Calculated properties

HSE run on chalcopyrite cadmium silicon diarsenide, gold replacing cadmium, substituted fraction x = 1/10 (remark: doubtful: it includes the strain energy of another functional's geometry) finished: substitution energy = 1.22 eV
HSE run on ordered Mg₀.₂₅Cd₀.₇₅S₀.₇₅Se₀.₂₅ (Pm), neutral cadmium monovacancy (site 1 of 3), supercell size: 32 atoms (remark: doubtful) finished: total magnetic moment per cell = 2 μB
r²SCAN run on GaNb (I4₁/amd) finished: atomic volume = 16.5 A^3/atom
DFT-LDA run on Cu₂P₂Sn(10-11) (P-3m1), 8.8-Å-thick slab finished: theoretical Eg = 0.00 eV
r²SCAN run on IrMg₆ (Cmcm) finished: lattice parameter along the a axis = 8.383 angstrom, unit-cell edge length b = 7.383 angstrom, unit cell dimension c = 9.138 angstrom
HSE03 run on NiAu3 (P4/mmm), (110) surface, 10.2 Å film (remark: doubtful: it includes the strain energy of another functional's geometry) finished: surface formation energy = 1.16 J/m²
r²SCAN run on molybdenum(IV) oxide (MoO₂), (111) slab, thickness t ≈ 8 Å finished: electron affinity χ = 4.23 eV
r²SCAN run on HfNiRhZn(100) (I-4m2), 8.1-Å-thick slab finished: average distance from each atom to its closest neighbor = 2.591 angstrom, slab thickness d between the centres of the outermost atoms = 6.420 angstrom, closest atom–atom distance = 2.526 angstrom
HSE run on Au₂Ga₂Sr (P4/nmm), neutral gallium monovacancy (5-fold site), 30-atom simulation cell, with respect to the elemental phases (remark: doubtful: it includes the strain energy of another functional's geometry) finished: E_f = 1.05 eV
r²SCAN+rVV10 run on NbSe₄Te₄W₃ (P3m1), molybdenum replacing tungsten (site 2 of 3), substituted fraction x = 1/9 finished: density of states within about 0.4 eV of the Fermi energy = 0.244 states/eV per atom
HISS run on Fr₂RbSb(0001) (P6₃/mmc), 6.0-Å-thick slab (remark: doubtful: this k-mesh is coarse for a metal) finished: electron affinity χ = 1.48 eV
GGA-PBEsol run on CrPt₂ (Fmmm), neutral chromium on the platinum site, supercell size: 36 atoms (remark: doubtful: it relaxed to a cell whose proportions differ from the given one's by over 8%) finished: density of states within about 0.4 eV of the Fermi energy = 0.754 states/eV per atom, spin polarization near the Fermi level = -0.47 %, total magnetic moment per cell = 1.626 μB, maximum local spin moment = 2.136 μB
PET-OMat-S (machine-learned potential) run on Ga4B2As5Sb (P3m1) finished: Voigt–Reuss–Hill shear modulus = 35.99 GPa, modulus of elasticity (Hill average) = 91.41 GPa, C11 = 107.0 GPa, C12 = 33.23 GPa, C13 = 44.86 GPa, C33 = 146.4 GPa
r²SCAN+SOC run on Ba2Mn3As2O2 (I4/mmm), (100) surface, 3.9 Å film (remark: not the ground state) finished: density of states within about 0.2 eV of the Fermi energy = 0.333 states/eV per atom, maximum local spin moment = 4.347 μB, highest atom-resolved orbital moment mL in absolute value = 0.017 μB
DFT-LDA run on HfTi2Mn8Zn (P3m1) (remark: doubtful: it includes the strain energy of another functional's geometry) finished: ΔHf = -0.23 eV/atom
GGA-PBEsol run on Cu₂O₄ScY (P-3m1), nickel replacing copper, substituted fraction x = 1/8 finished: lattice parameter along the a axis = 3.370 angstrom, unit cell dimension c = 11.24 angstrom, doped-site bond distance d_avg, averaged over the 2 nearest neighbours = 1.774 angstrom, relative change in volume per atom = -0.040 %
GGA-PBEsol run on Nb4Co5Ni3 (Pm) finished: density of states within about 0.4 eV of the Fermi energy = 1.422 states/eV per atom, E_mix (ref. NbCo₂ and NbNi₂, both P63/mmc) = 6.369 meV atom⁻¹
GGA-PBEsol run on O₆Ta₂V (P4₂/mnm), ruthenium replacing tantalum, substituted fraction x = 1/8 (remark: not the ground state) finished: total magnetic moment per cell = 9 μB, maximum local spin moment = 1.719 μB
GGA-PBEsol run on CLaO(010) (C2/m), 5.9-Å-thick slab finished: valence band maximum below the vacuum level = 4.27 eV
EV93 run on BaMnP₂Se₈(10-10) (P-3), 15.8-Å-thick slab finished: net magnetization = 0.25 μB/atom
SCAN+rVV10 run on ordered Mg₀.₂₅Cd₀.₅Zn₀.₂₅S (P-42m) finished: ΔHf = -1.05 eV/atom
r²SCAN run on CHf₂Zn(11-20) (R-3m), 9.7-Å-thick slab finished: surface formation energy = 2.41 J/m²
r²SCAN run on BiCaIO₂(100) (I4mm), 8.0-Å-thick slab finished: valence band maximum below the vacuum level = 5.50 eV
r²SCAN run on CuGaPd₂Sc₄ (R-3m), neutral palladium on the scandium site (8-fold site), supercell size: 32 atoms finished: mean radial shift ⟨Δr⟩ of the defect's first neighbours (negative if inward) = -0.012 angstrom, maximum host-atom displacement Δr_max = 0.259 angstrom
GGA-PBEsol run on ordered Ge₁.₅Si₅.₅C (P1), phosphorus replacing carbon (next to 4 Si), substituted fraction x = 1/4 (remark: doubtful: the cell isn't fully relaxed) finished: substitution energy = -1.42 eV
DFT-LDA run on PtS2 (Fd-3m) (remark: doubtful: it includes the strain energy of another functional's geometry) finished: ΔHf = -0.50 eV/atom [experiment: PtS2 (P-3m1): formation enthalpy = -26 kcal/mol, or -0.376 eV/atom (298 K)]
PET-OMat-S (machine-learned potential) run on FeIr3Zn2 (Cmmm) finished: ΔHf = -0.11 eV/atom
GGA-PBEsol run on VNbO4 (P2/c), (001) surface, 7.5 Å film finished: net magnetization = 0.33 μB/atom
MGGAC run on Mg2SnSiAs4 (I-4) finished: harmonic mean of the directional hole effective masses = 0.387 m₀
HSE run on Au12CuIn3 (P4/mmm), neutral Cu-on-In antisite (site 1 of 2), 32-atom cell, from the pure elements (remark: doubtful: it includes the strain energy of another functional's geometry) finished: E_f = 0.39 eV
r²SCAN+D3(BJ)-ATM run on In₃PtSn₂Y₃(10-10) (P-62m), 19.5-Å-thick slab finished: density of states within about 0.2 eV of the Fermi energy = 0.383 states/eV per atom
MS1 run on Bi3InSb2Te9, sheet finished: theoretical largest eigenvalue gap in the neighborhood of the Fermi level = 0.712 eV, theoretical energy of the lowest unoccupied state relative to the highest occupied state = 0.712 eV